Simulation summary

amorphous Al2O3 with 7.2 OH per nm², inhibitor layer of isopropanol (bound by iPrOH + OH* → C3H7O* + H2O), 1.11 nm² cell by HSE06-D3(BJ)//r²SCAN+rVV10 (remark: r2SCAN+rVV10 missed its lab check on layers' densities and losses; one patch of a glass that a learned potential made; the slab has a lower form) => saturation coverage (until sites run out or further molecules gain over 0.6 eV less than the first) 3.6 molecules per nm²
amorphous Ga-Zn mixed oxide with a molar Ga-to-Zn ratio of 2:1, Zn atom (neighbours O at 1.99, 2.02 and 2.04 Å; H at 1.71 Å; nearest metal Zn at 2.90 Å; 1.71 Å from the defect) at an O vacancy holding one H (charge 0; as H on metal; the missing O was bonded to 2 Ga and 2 Zn; nearest metals Ga at 1.9 Å, Zn at 2.1 Å, Ga at 2.1 Å, Zn at 3.2 Å and Ga at 3.2 Å) by r²SCAN (remark: a learned potential made the glass; this form is never the stable one in HSE06) => net s spin on the atom (in its PAW sphere) 0.010 electrons, net p spin on the atom (in its PAW sphere) 0.012 electrons, net d spin on the atom (in its PAW sphere) 0.005 electrons
electron-induced dipolar dissociation of gaseous InF(OH)2 into F⁻ and In(OH)2⁺ by PBE0-D3(BJ)//ωB97X-D3(BJ) (remark: not checked against measurements) => thermochemical threshold energy at 0 K 8.91 eV
Ti_i (intralayer) in free-standing monolayer 2H-WS2 by HSE (remark: the same atoms are lower as another defect; such sites, shapes and spins missed their lab check) => net spin moment (charge -1) 1 μB, distance from the Ti atom to its nearest neighbour, S (charge -1) 2.27 Å, Bader charge of the Ti atom (charge -1) 1.48 e, net spin moment (charge -2) 0.0 μB, distance from the Ti atom to its nearest neighbour, W (charge -2) 2.25 Å, Bader charge of the Ti atom (charge -2) 1.42 e
SrTiO3 (space group Pm-3m, no. 221), cubic perovskite phase, pure shear stress on the (110) plane in the [001] direction by r²SCAN (remark: in r2SCAN the structure is unstable, or nearly so, even before it's strained) => strain energy (at 1.4% shear strain) 0.9 meV/atom, strain energy (at 3.5% shear strain) 5.6 meV/atom, strain energy (at 7% shear strain) 22.3 meV/atom, strain energy (at 10.5% shear strain) 50.3 meV/atom, strain energy (at 14% shear strain) 89.4 meV/atom, strain energy (at 17.5% shear strain) 139.7 meV/atom
Mo atom dissolved interstitially in amorphous Ga2O3, mean of per-cell minimum-energy sites by DD-PBE0 on r²SCAN geometries (remark: not checked against measurements; a learned potential made the glass) => transition level above valence band (+5/+4) 1.95 eV
Ru (space group P63/mmc, no. 194), off-center O on the Ru site by PBEsol + defect scattering theory (remark: another form has nearly the same energy) => residual resistivity in the dilute limit (averaged over directions) 7.67 μΩ cm per at.%
gaseous Ba(OH)2, name: dihydroxobarium by ωB97M-V//ωB97X-D3(BJ) => Ba 6s share of the extra electron's orbital in the relaxed anion 55 %, share of the extra electron's orbital in the relaxed anion that lies outside the free atoms' occupied shells 43 %, root-mean-square radius of the extra electron's orbital in the relaxed anion 4.4 Å
a single Mo adatom on W(110) with Sb in a quarter of its top layer by r²SCAN+rVV10 (remark: the added element's arrangement is assumed) => distance to the nearest W atom (at the easiest hop's saddle) 2.32 Å, height above the clean surface's outermost atom (at the easiest hop's saddle) 0.72 Å, Bader charge (at the easiest hop's saddle) 0.09 e, magnitude of its Hirshfeld spin moment (at the easiest hop's saddle) 0.85 μB
pristine Cu2O(111), ordered monolayer of the thiol C6H6S (R-SH → RS* + H*, R = phenyl, H* on a surface anion), Γ = 4.84 molecules nm⁻², 3/cell by rev-vdW-DF2 (remark: this kind of calculation missed its lab check; such tilts were far too large; a non-stoichiometric surface may be more stable; the molecules pull a cation off the surface, and may etch it) => mean tilt of the tails from the surface normal 30.7 degrees
reaction Cu(acac)2* → Cu(CH3C(O)CHC(CH2)O)(acac)* + H* on Al-terminated θ-CuAl2(001) precovered with 1.1 acac per nm², 1.83 nm² cell, acac: acetylacetonate by r²SCAN+rVV10//rev-vdW-DF2 (remark: the same calculation in rev-vdW-DF2 missed its lab check on clean surfaces' barriers) => energy of the transition state relative to the gas-phase reactant -3.83 eV
a free-standing (112) film of 6 cation layers cut from anatase (I41/amd) TiO2, with 1 H2O taken up on each face per 29 Å² cell by HSE06 on r²SCAN+rVV10 geometries (remark: not checked against measurements; sensitive to the arrangement of H) => magnitude of the difference between its faces' vacuum levels 0.00 eV, change in ionisation energy from the bare film (from the bulk band edge, mean of both faces) -0.85 eV
OSG (SiCOH) with one methyl group per three Si atoms (modeled as Si30C10O55H30), reaction Si-O + NH3 → Si-NH2 + H-O of one molecule with one Si-O bond, averaged over 3 representative bonds by rev-vdW-DF2 on r²SCAN+rVV10 geometries (remark: the same calculation in r2SCAN+rVV10 missed its lab check on reaction energies; the glass is a bond-switching model) => reaction energy (from the free gas and the empty glass, negative if favourable) 1.03 eV
(Ca, Ti)-codoped GaN in the rocksalt structure (8.33% and 8.33% of cation sites, respectively), fully relaxed, single Ga40Ca4Ti4N48 SQS by LDA (remark: not checked against measurements) => lattice constant a 4.245 Å
SrPd2Ge2 (space group I4/mmm, no. 139), at the r2SCAN equilibrium geometry by PBEsol + Boltzmann transport with a constant relaxation time (remark: the same calculation in r2SCAN missed its lab check on Hall coefficients for a constant mean free path) => ordinary weak-field Hall coefficient at 295 K (negative if electron-like) (field along a) 1.68 ×10⁻¹⁰ m³/C, ordinary weak-field Hall coefficient at 295 K (negative if electron-like) (field along c) 0.088 ×10⁻¹⁰ m³/C, ordinary weak-field Hall coefficient at 295 K (negative if electron-like) (averaged over directions) 1.15 ×10⁻¹⁰ m³/C
Ti(OiPr)4 adsorbed on bare monoclinic ZrO2(-111), coverage 0.56 per nm², reacted: split into TiC9H21O3 (on O and Zr) and C3H7O (on Zr), 1 Ti-O bond opened by RPBE-D3//r²SCAN+rVV10 (remark: not checked against measurements; other products may be lower) => reactive adsorption energy from the gas (negative if exothermic) -2.91 eV